## Hf3AlCN [P-3m1], Si substituting for C, 1 in 8
SG4 results
remark: doubtful: the average over energy may be far from the value at the Fermi level itself, and can even change the other way
density of states within about 0.4 eV of the Fermi energy: 0.360 states/eV per atom

## tetragonal ordered Ta0.75Nb0.25Co2 [No. 115]
MS-B86bl results
density of states within about 0.4 eV of the Fermi energy: 1.112 states/eV per atom
spin polarization ratio near the Fermi energy: 3.77 %
maximum local spin moment: 1.315 Bohr magnetons